Relaxed structures from a DFT study of Ca on In's site in InAl3P4 (P-43m)

They can include metastable forms and reference structures, such as a clean host or a free molecule. Learned potentials proposed many of the starting structures, and made any amorphous part.

A periodic cell (Al18CaIn5P24, charge -1), relaxed in r2SCAN with forces of up to 0.13 eV/Å left:
48
Lattice="-5.5794 -5.5794 5.5794 -5.5794 5.5794 5.5794 -5.5794 0 -11.1589" pbc="T T T"
P -7.016 1.434 -7.054
Al -8.351 -2.769 -5.556
In -5.559 0.001 -5.61
Al -8.357 2.766 -5.609
P -7.001 -1.423 -4.126
P -9.703 1.456 -4.126
P -9.597 -4.018 -4.019
Al -11.137 -2.767 -2.78
Al -5.575 -2.78 -2.785
Al -13.938 -0.031 -2.793
Al -8.367 0.008 -2.797
Al -2.803 0.025 -2.815
Al -11.181 2.763 -2.772
P -4.106 -1.461 -1.465
P -7.032 1.463 -1.465
P -9.69 4.111 -1.467
P -7.016 -4.112 -1.43
P -9.703 -1.42 -1.436
P -12.62 1.432 -1.426
Al -8.367 -2.769 -0.003
In -11.168 0 0.026
In -5.567 0.001 -0.036
Al -8.368 2.789 -0.001
P -9.719 -4.11 1.426
P -7.032 -1.417 1.428
P -4.116 1.432 1.422
P -12.629 -1.459 1.458
P -9.706 1.462 1.459
P -7.041 4.115 1.457
Al -11.164 -2.78 2.779
Al -5.599 -2.77 2.77
Al -13.932 0.026 2.807
Al -8.368 0.01 2.79
Al -2.798 -0.031 2.789
Al -5.557 2.764 2.768
P -7.137 -4.021 4.013
P -4.042 4.02 4.034
P -4.133 -1.46 4.133
P -9.729 -1.428 4.116
P -7.032 1.453 4.124
Ca -5.58 -5.557 5.581
Al -8.383 -2.771 5.55
In -11.17 -0.001 5.598
In -5.574 -0.003 5.575
Al -8.381 2.764 5.602
P -7.022 -1.455 7.016
P -9.72 1.431 7.048
P -7.12 4.016 7.121

A periodic cell (Al18CaIn5P24, charge +1, atomic moments summing to 1 μB), relaxed in r2SCAN:
48
Lattice="-5.5794 -5.5794 5.5794 -5.5794 5.5794 5.5794 -5.5794 0 -11.1589" pbc="T T T"
P -9.709 -1.468 -7.023
P -7.041 1.424 -7.03
Ca -11.115 -5.363 -5.618
Al -8.298 -2.748 -5.608
In -5.563 -0.016 -5.603
Al -8.379 2.767 -5.583
P -7.009 -1.438 -4.108
P -9.709 1.444 -4.123
P -9.491 -3.932 -3.902
Al -2.84 -0.067 -2.846
Al -8.374 0.005 -2.796
Al -11.177 2.783 -2.805
Al -5.595 2.775 -2.79
Al -11.202 -2.753 -2.726
P -4.121 -1.484 -1.452
P -12.612 1.43 -1.461
P -7.039 1.442 -1.454
P -9.706 4.09 -1.452
P -7.019 -4.123 -1.437
P -9.694 -1.438 -1.437
Al -8.37 -2.796 0
In -11.172 -0.001 0.018
In -5.569 -0.009 -0.03
Al -8.371 2.765 0
P -9.721 -4.121 1.439
P -12.618 -1.478 1.446
P -7.051 -1.438 1.441
P -7.031 4.096 1.446
P -9.706 1.443 1.454
P -4.132 1.418 1.454
Al -5.538 -2.75 2.727
Al -13.9 -0.065 2.846
Al -8.373 0.006 2.799
Al -2.786 -0.037 2.781
Al -11.15 2.775 2.789
Al -5.579 2.765 2.788
P -7.251 -3.935 3.907
P -9.732 -1.445 4.107
P -7.036 1.446 4.127
P -4.062 4.052 4.057
Al -8.441 -2.752 5.611
In -11.164 -0.013 5.599
In -5.573 0.007 5.57
Al -8.35 2.784 5.595
P -7.017 -1.466 7.009
P -9.695 1.433 7.031
P -7.053 4.1 7.051
Al -8.356 -0.026 8.357

A periodic cell (Al18CaIn5P24, charge +3), relaxed in r2SCAN with forces of up to 0.13 eV/Å left:
48
Lattice="-5.5794 -5.5794 5.5794 -5.5794 5.5794 5.5794 -5.5794 0 -11.1589" pbc="T T T"
P -6.37 -0.837 -9.493
Al -8.232 0.114 -8.332
P -7.064 1.475 -6.849
Al -8.253 -2.696 -5.785
In -5.627 -0.087 -5.519
In -11.076 0.009 -5.545
Al -8.327 2.795 -5.391
P -12.538 -1.51 -4.177
P -7.15 -1.533 -4.083
P -9.708 1.466 -4.05
P -10.301 -4.738 -3.924
Al -13.81 -0.002 -2.877
Al -2.882 0.013 -2.884
Al -11.251 -2.9 -2.716
Al -8.423 -0.018 -2.734
Al -5.63 2.803 -2.731
Al -11.007 2.897 -2.692
P -14.934 -1.716 -1.647
P -9.771 -1.501 -1.478
P -4.161 -1.44 -1.506
P -12.552 1.466 -1.514
P -7.122 -4.105 -1.449
P -7.063 1.429 -1.414
P -9.614 4.069 -1.228
Al -8.449 -2.794 -0.01
In -11.157 -0.024 0.02
In -5.59 -0.017 -0.02
Al -8.297 2.733 0.148
P -7.102 -1.446 1.432
P -4.074 1.394 1.412
P -9.806 -4.091 1.453
P -12.628 -1.393 1.547
P -9.713 1.424 1.503
P -6.958 4.153 1.558
Al -5.516 -2.663 2.683
Al -8.4 -0.017 2.821
Al -11.216 2.729 2.779
Al -5.493 2.713 2.752
Al -14.044 -0.073 2.909
P -7.334 -3.75 3.796
P -4.081 -1.398 4.052
P -6.955 1.411 4.111
P -9.771 -1.405 4.151
Al -8.507 2.624 5.326
Al -8.45 -2.699 5.605
In -11.227 0.049 5.568
P -9.654 1.476 7.031
Ca -11.218 -0.005 10.252

A periodic cell (Al18CaIn5P24, atomic moments summing to 0.5 μB), relaxed in r2SCAN with forces of up to 0.10 eV/Å left:
48
Lattice="-5.5794 -5.5794 5.5794 -5.5794 5.5794 5.5794 -5.5794 0 -11.1589" pbc="T T T"
P -7.009 1.424 -7.063
Al -8.351 -2.756 -5.562
In -5.551 -0.004 -5.591
Al -8.31 2.723 -5.555
P -7.01 -1.422 -4.125
P -9.715 1.453 -4.121
P -9.607 -4.025 -4.031
Al -11.142 -2.77 -2.781
Al -5.581 -2.779 -2.788
Al -8.366 0.008 -2.791
Al -2.802 0.031 -2.804
Al -11.187 2.791 -2.785
P -4.109 -1.456 -1.47
P -7.036 1.469 -1.466
P -9.696 4.118 -1.471
P -7.022 -4.113 -1.438
P -9.702 -1.427 -1.443
P -12.614 1.451 -1.429
Ca -16.573 -0.065 -0.107
Al -8.368 -2.774 -0.004
In -11.155 0.004 0.013
In -5.585 -0.01 -0.043
Al -8.376 2.79 -0.007
P -9.712 -4.107 1.433
P -7.041 -1.421 1.433
P -4.11 1.428 1.412
P -7.051 4.133 1.444
P -12.618 -1.447 1.456
P -9.709 1.468 1.457
Al -5.627 2.723 2.713
Al -11.159 -2.785 2.781
Al -5.614 -2.768 2.776
Al -13.933 0.018 2.81
Al -8.38 0.008 2.781
Al -2.785 -0.032 2.768
P -3.896 3.88 3.876
P -7.09 -4.066 4.055
P -4.126 -1.463 4.117
P -9.719 -1.438 4.114
P -7.048 1.452 4.129
Al -8.373 -2.785 5.54
In -11.162 -0.003 5.58
In -5.562 0.005 5.554
Al -8.381 2.792 5.601
P -7.015 -1.463 7.002
P -9.731 1.454 7.037
P -7.071 4.07 7.064
Al -8.312 0.043 8.309

A periodic cell (Al18CaIn5P24, charge +2, atomic moments summing to 1.5 μB), relaxed in r2SCAN:
48
Lattice="-5.5794 -5.5794 5.5794 -5.5794 5.5794 5.5794 -5.5794 0 -11.1589" pbc="T T T"
Al -8.412 0.034 -8.32
P -9.526 3.947 -7.211
P -9.715 -1.459 -7.013
P -7.004 1.444 -7.04
Al -8.331 -2.754 -5.585
In -5.555 -0.007 -5.571
Al -8.311 2.753 -5.54
P -7.02 -1.43 -4.117
P -9.692 1.452 -4.129
P -9.597 -4.023 -4.026
P -12.785 3.943 -3.943
Al -11.16 -2.755 -2.772
Al -5.583 -2.786 -2.799
Al -13.895 0.032 -2.84
Al -8.357 0.01 -2.789
Al -2.828 -0.015 -2.831
Al -11.094 2.754 -2.74
P -9.688 -1.433 -1.456
P -4.132 -1.448 -1.462
P -7.036 1.469 -1.455
P -7.027 -4.097 -1.448
P -12.61 1.451 -1.445
P -9.685 4.134 -1.446
Al -8.369 -2.776 -0.005
In -11.134 -0.003 0.016
In -5.595 -0.001 -0.024
Al -8.366 2.785 0.001
P -9.713 -4.095 1.441
P -4.12 1.447 1.44
P -7.041 4.136 1.444
P -12.603 -1.441 1.456
P -7.049 -1.431 1.451
P -9.701 1.472 1.455
Al -5.629 2.757 2.74
Al -11.16 -2.785 2.793
Al -5.563 -2.744 2.759
Al -13.916 -0.01 2.816
Al -8.379 0.014 2.788
P -7.169 -3.991 3.994
P -9.718 -1.43 4.11
P -7.037 1.454 4.124
Al -8.421 2.751 5.537
Al -8.408 -2.739 5.587
In -11.18 -0.002 5.563
In -5.575 0.026 5.575
Ca -5.6 5.494 5.553
P -7.012 -1.456 7.01
P -9.728 1.442 7.039

A periodic cell (Al36CaIn11P48, charge -1), relaxed in r2SCAN:
96
Lattice="5.5794 11.1589 5.5794 5.5794 5.5794 -11.1589 -5.5794 11.1589 -5.5794" pbc="T T T"
P 1.453 15.278 -12.621
Al 2.783 13.947 -11.164
In -0.004 16.74 -11.174
Al 2.789 19.53 -11.158
P 4.122 9.695 -9.705
P 1.459 12.61 -9.704
P -1.452 15.28 -9.71
P 4.13 15.272 -9.712
P 1.456 18.188 -9.702
P 4.127 20.865 -9.707
Al 5.604 8.381 -8.356
Al 2.788 11.147 -8.373
Al -0.002 13.938 -8.375
Al 5.583 13.943 -8.365
Al 2.795 16.725 -8.378
Al 5.582 19.527 -8.374
Al 2.785 22.308 -8.364
Al 5.549 25.091 -8.357
P 4.113 7.038 -7.048
P 1.45 9.7 -7.031
P 7.029 9.728 -7.007
P -1.469 12.618 -7.046
P 4.113 12.612 -7.04
P 1.457 15.272 -7.048
P 7.038 15.275 -7.034
P 4.122 18.188 -7.046
P 1.449 20.856 -7.031
P 7.019 20.878 -7.041
P 4.109 23.756 -7.017
Al 2.784 8.357 -5.581
Ca -5.577 11.153 -5.577
In -0.015 11.161 -5.585
In 5.56 11.164 -5.562
Al 2.788 13.945 -5.581
Al 8.353 13.929 -5.55
Al -2.777 13.96 -5.554
In 0.018 16.744 -5.599
In 5.592 16.741 -5.582
Al 2.801 19.526 -5.583
Al 8.359 19.534 -5.606
In 5.579 22.321 -5.587
P 1.474 18.174 -4.15
P 1.454 7.031 -4.12
P -1.461 9.7 -4.128
P 4.111 9.692 -4.123
P 1.457 12.609 -4.124
P 7.009 12.594 -4.106
P -1.427 15.307 -4.131
P 4.129 15.277 -4.132
P 7.049 18.191 -4.12
P 4.154 20.856 -4.147
P -4.033 12.71 -4.033
P 9.612 15.188 -4.037
Al 2.785 5.567 -2.792
Al -0.006 8.368 -2.795
Al 5.578 8.365 -2.792
Al 2.781 11.146 -2.785
Al -2.783 11.179 -2.783
Al 0.001 13.95 -2.791
Al 5.576 13.947 -2.779
Al -2.785 16.734 -2.785
Al 2.795 16.729 -2.795
Al 8.355 16.701 -2.777
Al 0.029 19.509 -2.806
Al 5.585 19.518 -2.798
Al 2.803 22.28 -2.804
P 1.455 4.115 -1.459
P -1.462 7.035 -1.461
P 4.119 7.032 -1.467
P 4.113 12.609 -1.458
P 1.454 15.284 -1.454
P -1.463 18.205 -1.463
P 4.142 18.177 -1.471
P 1.542 20.768 -1.547
P 1.449 9.692 -1.45
P -1.445 12.619 -1.445
P 7.013 15.276 -1.426
In -0.004 5.57 -0.005
Al 2.795 8.364 0.003
In 0 11.163 -0.001
In 5.578 11.162 0.011
Al 2.786 13.947 0.002
Al 8.36 13.938 0.006
In 5.572 16.742 -0.001
In 0 16.756 -0.001
Al 2.802 19.513 -0.03
P 1.444 12.611 1.443
P 4.119 15.3 1.439
P 1.455 7.029 1.455
P 4.126 9.696 1.457
P 7.039 12.611 1.469
P 1.461 18.205 1.46
Al 2.784 11.174 2.783
Al 5.553 13.955 2.779
Al 2.783 16.735 2.783
P 4.034 12.701 4.034

A periodic cell (Al36CaIn11P48, atomic moments summing to 0.5 μB), relaxed in r2SCAN:
96
Lattice="5.5794 11.1589 5.5794 5.5794 5.5794 -11.1589 -5.5794 11.1589 -5.5794" pbc="T T T"
P 1.514 18.258 -15.213
Al 2.784 16.764 -13.928
P 4.114 12.613 -12.614
P 1.45 15.278 -12.613
P 4.131 18.199 -12.598
P 4.104 23.774 -12.607
In 5.57 11.148 -11.154
In 0.019 11.178 -11.177
Al 2.784 13.949 -11.158
In -0.004 16.747 -11.171
In 5.578 16.742 -11.153
Al 2.784 19.528 -11.153
In 5.575 22.319 -11.159
P 4.117 9.694 -9.698
P 1.459 12.615 -9.693
P 7.03 12.608 -9.7
P -1.454 15.284 -9.711
P 4.127 15.275 -9.706
P 1.454 18.191 -9.697
P 7.026 18.19 -9.706
P 4.122 20.863 -9.701
P 7.024 23.771 -9.688
Al 0.015 8.363 -8.372
Al 5.588 8.369 -8.363
Al 2.79 11.148 -8.367
Al 8.358 11.149 -8.363
Al -2.74 11.197 -8.426
Al -0.006 13.947 -8.374
Al 5.578 13.944 -8.363
Al 2.791 16.728 -8.377
Al 8.363 16.762 -8.358
Al 5.58 19.525 -8.372
Al 2.781 22.31 -8.367
Al 8.364 22.309 -8.363
Al 5.545 25.104 -8.351
P 4.109 7.041 -7.042
P 1.45 9.699 -7.028
P 7.023 9.711 -7.014
P -1.467 12.63 -7.027
P 4.112 12.614 -7.037
P 1.458 15.274 -7.043
P 7.035 15.278 -7.034
P 4.121 18.188 -7.043
P 1.445 20.856 -7.034
P 7.031 20.855 -7.03
P 4.105 23.757 -7.02
In 0.011 5.567 -5.566
Al 2.784 8.36 -5.575
In -0.005 11.16 -5.579
In 5.562 11.16 -5.568
Al 2.784 13.941 -5.578
In -0.006 16.732 -5.606
In 5.589 16.741 -5.581
Al 2.792 19.528 -5.595
Al 8.381 19.515 -5.594
Al -2.735 8.306 -5.542
Al 8.347 13.944 -5.548
Al -2.794 13.965 -5.54
P 1.473 18.169 -4.152
P 1.454 7.033 -4.113
P -1.46 9.711 -4.114
P 4.112 9.696 -4.122
P 1.454 12.611 -4.117
P 7.011 12.598 -4.111
P 9.637 15.215 -4.063
P -1.435 15.305 -4.12
P 4.128 15.275 -4.134
P 7.043 18.193 -4.123
P 4.151 20.855 -4.15
Al 2.781 5.563 -2.787
Al -0.006 8.364 -2.784
Al 5.572 8.364 -2.794
Al 2.779 11.144 -2.785
Al -0.003 13.946 -2.784
Al 5.574 13.945 -2.784
Al 2.792 16.715 -2.792
Al 8.367 16.722 -2.789
Al -0.044 19.467 -2.848
P 1.684 20.621 -1.691
P 4.111 7.035 -1.466
P 4.11 12.612 -1.46
P 1.453 15.281 -1.451
P 7.025 15.278 -1.45
P 4.15 18.165 -1.472
P 1.45 4.116 -1.449
P 1.445 9.694 -1.447
Ca 0.131 22.183 -0.089
Al 2.782 8.361 0.003
In 5.576 11.161 -0.003
Al 2.784 13.942 0.006
Al 8.363 13.948 0.002
P 4.116 15.292 1.446
P 4.113 9.71 1.451
P 7.02 12.625 1.459
Al 5.541 13.954 2.801
P 4.082 12.65 4.082

A periodic cell (Al18CaIn5P24, charge +1, net moment 2 μB), relaxed in HSE06:
48
Lattice="-5.5794 -5.5794 5.5794 -5.5794 5.5794 5.5794 -5.5794 0 -11.1589" pbc="T T T"
P -9.712 -1.457 -7.019
P -7.047 1.416 -7.027
Ca -11.126 -5.338 -5.61
Al -8.295 -2.753 -5.628
In -5.563 -0.017 -5.605
Al -8.387 2.778 -5.596
P -7.016 -1.447 -4.115
P -9.707 1.454 -4.129
P -12.611 4.12 -4.125
P -9.484 -3.921 -3.896
Al -2.844 -0.075 -2.844
Al -13.943 -0.036 -2.79
Al -8.379 0.005 -2.804
Al -11.18 2.785 -2.814
Al -5.59 2.773 -2.787
Al -11.219 -2.755 -2.725
P -12.599 1.419 -1.463
P -7.041 1.439 -1.462
P -9.707 4.085 -1.455
P -7.027 -4.122 -1.442
P -4.122 -1.494 -1.448
P -9.696 -1.447 -1.446
Al -8.372 -2.796 0.002
In -11.164 -0.007 0.025
In -5.569 -0.009 -0.033
Al -8.369 2.762 -0.001
P -9.716 -4.126 1.442
P -12.616 -1.487 1.447
P -7.039 -1.448 1.443
P -9.7 1.442 1.461
P -4.138 1.414 1.46
P -7.033 4.091 1.45
Al -5.519 -2.755 2.723
Al -13.896 -0.074 2.846
Al -8.363 0.003 2.799
Al -2.781 -0.043 2.773
Al -11.152 2.773 2.786
Al -5.57 2.775 2.8
P -7.258 -3.922 3.899
P -9.725 -1.446 4.112
P -7.037 1.452 4.125
P -4.094 4.087 4.087
Al -8.446 -2.754 5.626
In -11.172 -0.014 5.597
In -5.576 0.015 5.572
Al -8.34 2.787 5.603
P -7.018 -1.46 7.007
P -9.691 1.42 7.022

A periodic cell (Al18CaIn5P24, net moment 1 μB), relaxed in HSE06 with forces of up to 0.11 eV/Å left:
48
Lattice="-5.5794 -5.5794 5.5794 -5.5794 5.5794 5.5794 -5.5794 0 -11.1589" pbc="T T T"
P -7.017 1.433 -7.078
Al -8.362 -2.761 -5.553
In -5.553 0.004 -5.601
Al -8.3 2.716 -5.54
P -9.637 -4.057 -4.069
P -7.009 -1.418 -4.134
P -9.721 1.458 -4.116
Al -11.127 -2.778 -2.792
Al -5.584 -2.773 -2.787
Al -8.367 0.007 -2.795
Al -2.8 0.04 -2.793
Al -11.197 2.793 -2.784
P -4.106 -1.458 -1.467
P -7.039 1.473 -1.47
P -9.7 4.121 -1.478
P -7.018 -4.111 -1.433
P -9.705 -1.424 -1.442
P -12.61 1.449 -1.413
Ca -16.574 -0.091 -0.127
Al -8.366 -2.77 -0.003
In -11.15 0.003 0.027
In -5.578 0 -0.046
Al -8.382 2.792 -0.011
P -9.71 -4.109 1.43
P -7.027 -1.42 1.429
P -4.104 1.437 1.422
P -7.063 4.132 1.45
P -12.625 -1.442 1.47
P -9.704 1.473 1.467
Al -5.642 2.719 2.711
Al -11.156 -2.785 2.78
Al -5.612 -2.769 2.784
Al -13.944 0.039 2.807
Al -8.375 0.002 2.78
Al -2.785 -0.043 2.765
P -3.874 3.863 3.857
P -7.069 -4.08 4.07
P -4.132 -1.457 4.127
P -9.721 -1.436 4.118
P -7.054 1.453 4.133
Al -8.368 -2.789 5.534
In -11.168 -0.006 5.585
In -5.569 0.005 5.561
Al -8.377 2.798 5.609
P -7.02 -1.471 7.011
P -9.736 1.453 7.034
P -7.052 4.084 7.048
Al -8.301 0.06 8.302

A periodic cell (Al18CaIn5P24, charge -1), relaxed in HSE06:
48
Lattice="-5.5794 -5.5794 5.5794 -5.5794 5.5794 5.5794 -5.5794 0 -11.1589" pbc="T T T"
P -7.02 1.432 -7.06
P -9.716 -1.456 -7.018
Ca -11.156 -5.561 -5.58
Al -8.354 -2.775 -5.556
In -5.559 0.001 -5.618
Al -8.359 2.768 -5.614
P -7.003 -1.423 -4.132
P -9.702 1.459 -4.128
P -9.615 -4.031 -4.037
P -12.684 4.032 -4.05
Al -11.136 -2.772 -2.782
Al -5.58 -2.778 -2.784
Al -13.937 -0.033 -2.792
Al -8.37 0.007 -2.798
Al -2.797 0.032 -2.806
Al -11.186 2.764 -2.778
P -4.098 -1.468 -1.469
P -7.032 1.467 -1.473
P -9.69 4.108 -1.474
P -7.02 -4.114 -1.428
P -9.71 -1.417 -1.433
P -12.617 1.428 -1.424
Al -8.368 -2.766 -0.002
In -11.166 0.001 0.039
In -5.561 0.002 -0.047
Al -8.368 2.789 -0.004
P -9.717 -4.116 1.422
P -7.021 -1.415 1.423
P -4.116 1.431 1.419
P -12.635 -1.464 1.461
P -9.7 1.467 1.469
P -7.048 4.109 1.467
Al -11.157 -2.779 2.776
Al -5.599 -2.771 2.777
Al -13.938 0.031 2.8
Al -8.364 0.004 2.791
Al -2.801 -0.035 2.785
Al -5.55 2.767 2.771
P -7.117 -4.033 4.032
P -4.051 4.033 4.045
P -9.733 -1.424 4.125
P -7.037 1.462 4.118
Al -8.38 -2.774 5.549
In -11.178 -0.001 5.607
In -5.581 0.004 5.575
Al -8.377 2.767 5.611
P -7.02 -1.457 7.015
P -9.721 1.431 7.052

A periodic cell (Al18CaIn5P24, net moment 1 μB), relaxed in HSE06:
48
Lattice="-5.5794 -5.5794 5.5794 -5.5794 5.5794 5.5794 -5.5794 0 -11.1589" pbc="T T T"
P -7.045 1.411 -7.051
Al -8.305 -2.72 -5.647
In -5.551 0.009 -5.609
Al -8.389 2.767 -5.626
Ca -11.019 -5.446 -5.452
P -7.012 -1.427 -4.128
P -9.716 1.454 -4.139
P -9.445 -3.856 -3.86
Al -8.378 0.02 -2.808
Al -2.784 0.012 -2.794
Al -11.202 2.766 -2.808
Al -5.582 2.784 -2.803
Al -11.237 -2.722 -2.736
P -4.112 -1.468 -1.472
P -12.623 1.41 -1.459
P -7.038 1.456 -1.472
P -9.718 4.091 -1.468
P -7.023 -4.107 -1.44
P -9.704 -1.429 -1.449
Al -8.376 -2.778 0.007
In -11.172 0.003 0.027
In -5.569 -0.005 -0.04
Al -8.369 2.778 -0.007
P -9.709 -4.125 1.438
P -12.629 -1.483 1.434
P -7.034 -1.428 1.422
P -4.131 1.437 1.423
P -9.706 1.454 1.453
P -7.053 4.11 1.45
Al -5.622 -2.796 2.766
Al -8.372 -0.005 2.783
Al -2.813 -0.041 2.757
Al -11.148 2.795 2.784
Al -5.574 2.774 2.771
Al -13.888 -0.06 2.851
P -7.081 -4.084 4.07
P -4.161 -1.458 4.115
P -9.733 -1.44 4.108
P -7.047 1.453 4.107
P -4.09 4.062 4.062
Al -8.393 -2.8 5.53
In -11.166 -0.019 5.598
In -5.592 0.009 5.561
Al -8.371 2.777 5.588
P -7.047 -1.456 6.988
P -9.725 1.444 7.03
P -7.081 4.067 7.065
Al -8.392 -0.037 8.345

A periodic cell (Al18CaIn5P24, charge +3), relaxed in HSE06 with forces of up to 0.13 eV/Å left:
48
Lattice="-5.5794 -5.5794 5.5794 -5.5794 5.5794 5.5794 -5.5794 0 -11.1589" pbc="T T T"
P -6.359 -0.825 -9.52
Al -8.207 0.107 -8.326
P -7.074 1.493 -6.837
Al -8.239 -2.682 -5.802
In -5.626 -0.086 -5.53
In -11.085 0.006 -5.53
Al -8.337 2.808 -5.373
P -12.537 -1.53 -4.162
P -7.146 -1.531 -4.085
P -10.302 -4.73 -3.961
P -9.727 1.477 -4.039
Al -13.809 -0.002 -2.88
Al -2.884 0.007 -2.883
Al -11.239 -2.92 -2.714
Al -8.426 -0.014 -2.742
Al -5.634 2.8 -2.74
Al -11.018 2.92 -2.688
P -14.935 -1.717 -1.648
P -7.129 -4.117 -1.464
P -9.767 -1.504 -1.484
P -4.167 -1.437 -1.499
P -12.543 1.459 -1.515
P -7.06 1.425 -1.419
P -9.603 4.053 -1.211
Al -8.442 -2.798 -0.018
In -11.153 -0.028 0.02
In -5.592 -0.011 -0.008
Al -8.287 2.717 0.159
P -9.8 -4.092 1.448
P -7.101 -1.453 1.438
P -4.061 1.387 1.432
P -9.718 1.417 1.509
P -12.629 -1.375 1.558
P -6.955 4.161 1.551
Al -5.512 -2.664 2.687
Al -5.496 2.719 2.745
Al -8.396 -0.017 2.823
Al -11.218 2.728 2.78
Al -14.075 -0.071 2.905
P -7.34 -3.749 3.8
P -9.773 -1.41 4.144
P -4.088 -1.381 4.056
P -6.944 1.409 4.109
Al -8.516 2.608 5.317
Al -8.458 -2.698 5.614
In -11.224 0.055 5.564
P -9.656 1.472 7.032
Ca -11.216 -0.004 10.25

A periodic cell (Al18CaIn5P24, charge +3), relaxed in HSE06:
48
Lattice="-5.5794 -5.5794 5.5794 -5.5794 5.5794 5.5794 -5.5794 0 -11.1589" pbc="T T T"
P -6.365 -0.833 -9.496
Al -8.224 0.119 -8.333
P -7.085 1.505 -6.848
Al -8.221 -2.651 -5.812
In -5.625 -0.063 -5.527
In -11.074 0.008 -5.545
Al -8.321 2.793 -5.346
P -12.528 -1.507 -4.165
P -7.138 -1.517 -4.085
P -9.724 1.466 -4.036
P -10.308 -4.742 -3.942
Al -13.789 0.02 -2.897
Al -2.896 0 -2.876
Al -11.239 -2.905 -2.715
Al -8.419 -0.013 -2.729
Al -5.624 2.812 -2.734
Al -11.011 2.91 -2.684
P -14.894 -1.757 -1.678
P -7.127 -4.117 -1.458
P -9.761 -1.506 -1.477
P -4.179 -1.443 -1.496
P -12.545 1.466 -1.509
P -7.057 1.446 -1.422
P -9.616 4.069 -1.216
Al -8.441 -2.8 -0.009
In -11.149 -0.025 0.014
In -5.604 -0.004 -0.015
Al -8.299 2.725 0.152
P -7.09 -1.443 1.42
P -4.069 1.392 1.409
P -9.798 -4.097 1.456
P -9.719 1.417 1.505
P -12.615 -1.37 1.554
P -6.964 4.16 1.557
Al -5.528 -2.661 2.678
Al -5.518 2.693 2.728
Al -8.395 -0.025 2.81
Al -11.222 2.726 2.777
Al -14.061 -0.075 2.906
P -7.333 -3.768 3.823
P -4.089 -1.387 4.04
P -6.954 1.403 4.112
P -9.764 -1.402 4.158
Al -8.546 2.585 5.305
Al -8.454 -2.682 5.62
In -11.235 0.045 5.562
P -9.672 1.466 7.034
Ca -11.218 -0.051 10.29

A periodic cell (Al18CaIn5P24, charge +2, net moment 3 μB), relaxed in HSE06:
48
Lattice="-5.5794 -5.5794 5.5794 -5.5794 5.5794 5.5794 -5.5794 0 -11.1589" pbc="T T T"
Al -8.414 0.044 -8.318
P -9.711 -1.453 -7.015
P -7.009 1.45 -7.035
Al -8.334 -2.757 -5.589
In -11.156 0.022 -5.581
In -5.554 -0.003 -5.57
Al -8.313 2.755 -5.532
P -7.021 -1.437 -4.124
P -9.693 1.448 -4.128
P -9.609 -4.027 -4.034
P -12.785 3.946 -3.942
Al -11.168 -2.754 -2.772
Al -5.585 -2.789 -2.801
Al -13.894 0.044 -2.835
Al -8.355 0.005 -2.792
Al -2.825 -0.02 -2.827
Al -11.086 2.757 -2.741
P -7.037 -4.097 -1.454
P -4.133 -1.45 -1.463
P -9.694 -1.436 -1.459
P -7.037 1.468 -1.461
P -12.6 1.457 -1.444
P -9.684 4.136 -1.443
Al -8.367 -2.772 -0.005
In -11.133 -0.002 0.021
In -5.595 0.002 -0.028
Al -8.365 2.783 0
P -9.703 -4.097 1.443
P -4.128 1.45 1.444
P -7.041 4.137 1.442
P -12.6 -1.446 1.461
P -7.039 -1.436 1.453
P -9.699 1.472 1.458
Al -5.639 2.757 2.742
Al -11.154 -2.789 2.795
Al -5.55 -2.745 2.758
Al -13.921 -0.012 2.81
Al -8.378 0.009 2.784
P -7.162 -3.988 3.996
P -9.714 -1.432 4.115
P -7.038 1.447 4.124
Al -8.418 2.752 5.53
Al -8.41 -2.741 5.595
In -11.183 0.001 5.559
Ca -5.602 5.493 5.554
P -7.02 -1.452 7.016
P -9.723 1.442 7.03
P -9.529 -1.629 9.528

A periodic cell (Al18CaIn5P24, charge +1, net moment 2 μB), relaxed in DD-RSH-CAM:
48
Lattice="-5.5794 -5.5794 5.5794 -5.5794 5.5794 5.5794 -5.5794 0 -11.1589" pbc="T T T"
P -9.709 -1.459 -7.022
P -7.05 1.419 -7.029
Ca -11.126 -5.334 -5.61
Al -8.297 -2.755 -5.627
In -5.562 -0.016 -5.603
Al -8.387 2.779 -5.595
P -7.02 -1.449 -4.114
P -9.705 1.456 -4.127
P -12.609 4.123 -4.127
P -9.486 -3.924 -3.899
Al -2.841 -0.076 -2.841
Al -13.944 -0.034 -2.789
Al -8.379 0.005 -2.804
Al -11.18 2.786 -2.814
Al -5.589 2.773 -2.787
Al -11.218 -2.757 -2.727
P -4.119 -1.497 -1.45
P -12.6 1.421 -1.464
P -7.044 1.441 -1.464
P -9.706 4.082 -1.456
P -7.032 -4.12 -1.446
P -9.695 -1.451 -1.45
Al -8.372 -2.795 0.001
In -11.163 -0.008 0.024
In -5.569 -0.009 -0.033
Al -8.37 2.762 -0.001
P -9.711 -4.124 1.446
P -12.617 -1.489 1.449
P -7.041 -1.451 1.447
P -9.697 1.444 1.464
P -4.136 1.417 1.463
P -7.034 4.089 1.452
Al -5.518 -2.757 2.725
Al -13.9 -0.075 2.844
Al -8.363 0.003 2.8
Al -2.78 -0.043 2.772
Al -11.154 2.773 2.786
Al -5.572 2.776 2.8
P -7.254 -3.925 3.901
P -9.721 -1.45 4.11
P -7.039 1.454 4.124
P -4.096 4.089 4.088
Al -8.443 -2.757 5.625
In -11.173 -0.013 5.595
In -5.577 0.014 5.572
Al -8.339 2.789 5.603
P -7.022 -1.461 7.011
P -9.689 1.422 7.023
